compound, space group, case, method, calculated E_g [eV]
orthorhombic trifluorophosphine sulfide, #31, at 6 gigapascals, rev-vdW-DF2, 4.12
wolframite-type InVO4, P2/c, +2.4% biaxial strain in the (001) plane, r2SCAN, 1.97